DFT results

When Al₃B₂Ru₄ in P4/mmm, No. 123 is calculated with r²SCAN, the lowest plasmon frequency is 23.48 eV and the hyperbolic bandwidth is 0.00 eV.
We ran r²SCAN on LaAcCuS4 in P21/m and found that its lowest plasmon frequency is 11.81 eV.
When Cu₅SiZn₂ in I4/mmm, No. 139 is calculated with r²SCAN, the lowest plasmon frequency is 15.40 eV.
When PtS₅Y₆ in C2/m, No. 12 is calculated with r²SCAN, the lowest plasmon frequency is 12.75 eV and the hyperbolic bandwidth is 0.00 eV.
When Hf₄InRh in P4/mmm, No. 123 is calculated with r²SCAN, the lowest plasmon frequency is 13.25 eV and the hyperbolic bandwidth is 0.00 eV.
When CGeV₂ in P6₃/mmc, No. 194 is calculated with r²SCAN, the lowest plasmon frequency is 19.50 eV and the hyperbolic bandwidth is 0.00 eV.
When NbVC2 in R-3m is calculated with r²SCAN, the lowest plasmon frequency is 23.93 eV.
We ran r²SCAN on AlCu₃ in Pmmn, No. 59 and found that its lowest plasmon frequency is 14.21 eV.
We ran r²SCAN on Hf8Si in I4/mmm and found that its lowest plasmon frequency is 17.01 eV and its hyperbolic bandwidth is 0.00 eV.
When Ca3Ni8In4 in P63mc is calculated with r²SCAN, the lowest plasmon frequency is 11.83 eV.
When Pt₂Si₂Y in I4/mmm, No. 139 is calculated with r²SCAN, the lowest plasmon frequency is 15.12 eV.
We ran r²SCAN on C₃NbTi₅ in C2/m, No. 12 and found that its lowest plasmon frequency is 15.86 eV and its hyperbolic bandwidth is 0.00 eV.
We ran r²SCAN on NiAs-type PtSb and found that its lowest plasmon frequency is 15.79 eV and its hyperbolic bandwidth is 0.00 eV.
We ran r²SCAN on AlCo₅ in Cmmm, No. 65 and found that its lowest plasmon frequency is 13.84 eV.
When Pt₅SbZr in P4/mmm, No. 123 is calculated with r²SCAN, the lowest plasmon frequency is 19.65 eV and the hyperbolic bandwidth is 0.00 eV.
We ran r²SCAN on MgNi₂P in Pnma, No. 62 and found that its lowest plasmon frequency is 18.89 eV and its hyperbolic bandwidth is 0.00 eV.
When BBeHf in P-6m2, No. 187 is calculated with r²SCAN, the lowest plasmon frequency is 2.70 eV and the width Δ(ħω) of the transparency band above the plasmon is 0.00 eV.
When C₄NTi₈ in R-3m, No. 166 is calculated with r²SCAN, the lowest plasmon frequency is 17.14 eV and the hyperbolic bandwidth is 0.00 eV.
We ran r²SCAN on Ca₂InIr₂Sn₃ in Cm, No. 8 and found that its lowest plasmon frequency is 13.55 eV and its hyperbolic bandwidth is 0.00 eV.
We ran r2SCAN+rVV10 on Ag₂SbTe₃ in Immm, No. 71 and found that its lowest plasmon frequency is 15.24 eV and its hyperbolic bandwidth is 0.10 eV.
When GaGe₂Ru₃ in P4/mmm, No. 123 is calculated with r²SCAN, the lowest plasmon frequency is 20.78 eV and the hyperbolic bandwidth is 0.00 eV.
When NaBa2Ag2 in P4/mbm is calculated with r²SCAN, the lowest plasmon frequency is 4.24 eV and the width Δ(ħω) of the transparency band above the plasmon is 0.00 eV.
When AlSi₃W₂ in P4mm, No. 99 is calculated with r²SCAN, the lowest plasmon frequency is 20.97 eV and the hyperbolic bandwidth is 0.00 eV.
We ran r²SCAN on Ca₅P₁₂Rh₁₉ in P-62m, No. 189 and found that its lowest plasmon frequency is 19.49 eV and its hyperbolic bandwidth is 0.00 eV.